Q: What does HSE06 ΔSCF on r2SCAN geometries give for a Ga atom (with a share of the trapped electrons; neighbours O at 1.91, 1.92 and 1.95 Å; nearest metal In at 2.82 Å; 2.52 Å from the defect) at an O vacancy holding one H (charge -1; as H on metal; the missing O was bonded to 2 In, 1 Ga and 1 Zn; nearest metals Zn at 2.0 Å, In at 2.2 Å, In at 2.3 Å, Ga at 2.5 Å and Ga at 3.3 Å) in amorphous In-Ga-Zn-O (In:Ga:Zn = 4:1:1) (remark: not checked against measurements; a learned potential made the glass; it may ionize in a larger cell; metals trap two of the electrons, and in HSE06 such forms are almost never as stable as charge +1; without the cell's charged background, about 0.2 eV higher per unit of positive charge)?
A: The ΔEB(Ga 2p) with respect to the pristine-film Ga average is -0.63 eV.

Task: estimate the DD-PBE0 on HSE06 geometries result for a Li–Be defect pair (Li_Ga–Be_Ga) in β-Ga2O3 (charge -2, spin 1/2, on the Ga site with 4 O at a mean 1.84 Å and the Ga site with 6 O at a mean 2.00 Å, about C1 symmetry, nucleus: O with 3 Ga at 1.86 to 1.95 Å, 2.67 Å from the atom with the most spin).
Answer: ¹⁷O Fermi contact term -14.0 MHz, uniaxial hyperfine constant b of the oxygen-17 nucleus (A∥ = a + 2b) -10.0 MHz, ¹⁷O quadrupolar coupling constant CQ 5.27 MHz and local spin population from Voronoi analysis 0.054 electrons